Ge2SiN4 in No. 9 was studied in HSE06@PBE, where its theoretical bandgap energy equals 4.1 eV. Pb2SnTiO6 in No. 25 was studied in WC, where its theoretical bandgap energy equals 1.8 eV.